Q: What does r2SCAN meta-GGA give for interstitial Al at the Si core of the 90° Shockley partial in SiC [F-43m] (Burgers vector 1/6⟨112⟩, line along ⟨110⟩, glide plane (111), core structure: glide set, with the double-period reconstruction, one defect per 12.3 Å of line) (remark: this method missed its lab check in Si)?
A: The Eb to the dislocation (q = +3, Eb > 0 attractive) is 0.93 eV.

Task: estimate the DD-r2SCAN result for an As vacancy neighboring C on the As site in cubic gallium monoarsenide (net spin 1 μB at charge +1 and 0 μB at charge 0) (remark: one charge is never the lowest (negative U); one vibration describes it poorly; from an extrapolated curve; such barriers missed their lab check, and real ones can be far lower).
Answer: classical barrier for hole capture at charge state 0 (configuration-coordinate diagram) 0.16 eV and Marcus barrier height for hole trapping at the defect with charge 0 0.12 eV

Task: estimate the RPBE result for Co [P63/mmc] (in shear on (10-10) along [0001], other stresses relaxed) (remark: the same calculation in PBEsol missed its lab check).
Answer: ideal shear strength (first maximum of the true stress) 5.80 GPa

Task: estimate the harmonic transition-state theory on rev-vdW-DF2 result for the reaction Rh(CH2CHCHCH2)(Cp)* → Rh(Cp)* + CH2CHCHCH2* on Rh(111) precovered with 1.9 (Cp) per nm² (1.57 nm² cell) (remark: this method missed its lab check on clean surfaces' barriers; the barrier may be too high, as the path starts above the reactants' lowest state; DFT didn't follow the whole path; may be too fast, as any rise to the separated fragments isn't counted).
Answer: log10 of the probability of reaction per impinging gas molecule at 300 °C, provided the layer does not block it -2.5

Q: What does r2SCAN+rVV10 on rev-vdW-DF2 geometries give for an ordered monolayer of the phosphonic acid C8H19O3P (R-PO(OH)2 → RPO3H* + ½ H2, R = octyl) on bare Cu(110) surface (remark: not checked against measurements; a thicker slab binds a little more weakly; a small difference, which magnifies errors)?
A: The reaction energy per additional molecule as coverage goes from 3.19 to 3.72 nm⁻² (negative if favourable) is -4.1 eV and the reaction energy per additional molecule as coverage goes from 3.72 to 4.46 nm⁻² (negative if favourable) is -3.2 eV.

Task: estimate the DD-PBE0 on HSE06 geometries result for Fe on Al's site in wurtzite AlN [P63mc] (charge +1, spin 2, about C3v symmetry, nucleus: Al with 4 N at 1.89 Å, 5.01 Å from the atom with the most spin) (remark: the isotropic part lacks core polarization).
Answer: isotropic component of the aluminum-27 hyperfine interaction -0.86 MHz and ²⁷Al dipolar hyperfine coupling b (A∥ = a_iso + 2b) 0.11 MHz

Task: estimate the PBEsol ΔSCF on r2SCAN+rVV10 geometries result for a C atom (in C3H7O2V; bonded to H, O and 2 C) of the adsorbed product of the step O-H* + O-VO(OiPr)2* → (O)2VO(OiPr)* + iPrOH (earlier: VO(OiPr)3 binds at O-H and loses OiPr as iPrOH) on amorphous SiO2 with 4.1 OH per nm² (coverage 0.69 per nm²) (remark: its lab check passed, but had no case like this; one small patch, and a learned potential made the glass; the surface is metastable, as it has a lower form; the product may have lower forms).
Answer: C 1s core-level binding energy (CLBE, from the surface's pre-adsorption vacuum level, aligned to one measured peak) 292.50 eV

Task: estimate the PBEsol on HSE06 geometries result for N on O's site next to Zr on Hf's site in monoclinic HfO2 [P21/c] (charge +2, spin 1/2, on the O site with 3 Hf at a mean 2.08 Å, about C1 symmetry, nucleus: Hf with 6 O at 2.05 to 2.23 Å and 1 N at 2.24 Å, 2.24 Å from the atom with the most spin) (remark: the isotropic part lacks core polarization).
Answer: ¹⁷⁷Hf isotropic hyperfine parameter a_iso -12.4 MHz and ¹⁷⁷Hf anisotropic hyperfine parameter b (A∥ = a + 2b) -0.60 MHz